Crystal & Symmetry & System & Method & Remark & Result & observed \\
\hline
Ti$_{3}$WSe$_{8}$ & P$\bar{6}$m2 & - & HSE06+D3(BJ) & - & density of states within about 0.4 eV of the Fermi level 0.178 states/eV per atom & - \\
C$_{9}$H$_{5}$N & P$\bar{1}$ & at 1.5 GPa & r2SCAN+D3(BJ) & - & longest distance from C to its first shell of neighbours 1.407 Å; change in volume -10.19 % & - \\
Sn$_{2}$MoHfS$_{8}$ & C2/m & - & r2SCAN-L & doubtful: it includes the strain energy of another functional's geometry & formation energy -0.8 eV per atom & - \\
Cu$_{12}$Al$_{3}$Ti & Fmm2 & uniaxially strained by +1% along [100] & PET-OMAD-S (machine-learned potential) & - & volume 12 Å³ per atom & - \\
Zr3Ta4C7 & R3m & -4.5% biaxial strain in the (0001) plane & DFT-PBEsol & - & volume 11 Å³ per atom & - \\
Zn$_{2}$Ge$_{3}$O$_{8}$ & C2/m & - & DFT-r2SCAN & - & formation energy -1.8 eV per atom & - \\
Al$_{3}$Ga$_{3}$P$_{4}$N$_{2}$ & P3m1 & - & PET-OMAD-S (machine-learned potential) & - & bulk modulus 101 GPa & - \\
ilmenite-type TiZnO$_{3}$ & - & +1% biaxial strain parallel to (0001) & DFT-HSE06 & - & lattice constant a 5.124 Å; lattice constant c 13.82 Å; density 5.112 g/cm³; mean distance to the nearest neighbour 1.909 Å; shortest distance from O to its first shell of neighbours 1.876 Å; longest distance from O to its first shell of neighbours 2.261 Å & unstrained TiZnO3 (R-3): density = 5.16 g/cm³; unstrained TiZnO3 (ilmenite, R-3): a = 5.079, c = 13.927 Å \\
Mg7Se5Te2 & R3m & +2% uniaxial strain along [11-20] & DFT-r2SCAN & - & hole mass (harmonic mean over directions) 0.555 m_e; energy relative to the unstrained cell 1.568 meV/atom; uniaxial stress, positive in tension 0.891 GPa & - \\
Zn$_{5}$Au$_{2}$Pd & I4/mmm & - & OFR2 & doubtful: it includes the strain energy of another functional's geometry & formation energy -0.2 eV per atom & - \\
La$_{4}$SbS$_{7}$ & P$\bar{4}$m2 & lattice fixed to that of La$_{4}$AsS$_{7}$ & DFT-r2SCAN & - & computed band gap 0.0 eV & - \\
Ti2ZnGa & P4/mmm & +2.4% biaxial strain in the (001) plane & DFT-HSE06 & - & computed band gap 0.0 eV & - \\
Ir$_{2}$FeHf$_{3}$ & P4/mmm & lattice fixed to that of Hf$_{3}$FeCo$_{2}$ & DFT-PBEsol & - & mean distance to the nearest neighbour 2.672 Å; mean distance from the Ir site to its 8 nearest neighbours 2.717 Å & - \\
Sr3CoPtO6 & R-3c & - & EV93 & - & computed band gap 0.0 eV & - \\
Bi$_{2}$InTe$_{4}$ & R$\bar{3}$m & R$\bar{3}$m atomic arrangement with 40% mixed pairs & r2SCAN+D3(BJ) & - & lattice constant a 4.376 Å; lattice constant c 41.88 Å; density 7.484 g/cm³; mean distance to the nearest neighbour 3.076 Å & - \\
Ta$_{5}$Ti$_{2}$ & I4/mmm & -1.2% biaxial strain parallel to (100) & EAM (force field) & - & energy relative to the unstrained cell 2.628 meV/atom; mean in-plane stress, positive in tension -1.941 GPa & - \\
Sc$_{2}$CS & R$\bar{3}$m & - & DFT-PBEsol & - & formation energy -1.4 eV per atom & - \\
AsPO$_{4}$ & I4$_{1}$/a & at 6 GPa & DFT-HSE06 & - & computed smallest direct gap 4.598 eV & - \\
zircon-type VGdO$_{4}$ & - & uniaxially strained by +1.5% along [110] & MACE-MPA-0 (machine-learned potential) & - & energy relative to the unstrained cell 0.507 meV/atom; uniaxial stress, positive in tension 0.766 GPa & - \\
Al$_{3}$Au$_{4}$La & P4/mmm & - & TM & - & density of states within about 0.2 eV of the Fermi level 0.547 states/eV per atom & - \\
TlAlPAs & Pmm2 & - & DFT-HSE06 & - & computed band gap 0.7 eV & - \\
L11 AgSbTe$_{2}$ & - & - & sX-LDA & doubtful: it includes the strain energy of another functional's geometry & energy relative to the Cmmm structure -94.06 meV/atom & - \\
NbSnBaNaO$_{6}$ & F$\bar{4}$3m & - & MACE-MPA-0 (machine-learned potential) & - & longitudinal speed of sound in a polycrystal 6.790 km/s; transverse speed of sound in a polycrystal 3.897 km/s; elastic Debye temperature 538.0 K & - \\
Al$_{4}$CuCo$_{5}$WTi & Pmmm & - & DFT-PBEsol & - & magnetic moment 0.1 μB per atom & - \\